DFT results

With DFT (r2SCAN), we obtain for Ta2VGa2 (P4/mbm, #127) an optical absorption per unit volume of a small spherical particle in water between 400 and 700 nm of 13 μm²/μm³ and an optical absorption per unit volume of a small spherical particle in water between 700 and 1350 nm of 5.1 μm²/μm³. With r2SCAN+rVV10, we obtain for Sr3Pt2Bi3 (Cmcm) an optical absorption per unit volume of a small spherical particle in water between 400 and 700 nm of 15 μm²/μm³ and an optical absorption per unit volume of a small spherical particle in water between 700 and 1350 nm of 6.5 μm²/μm³.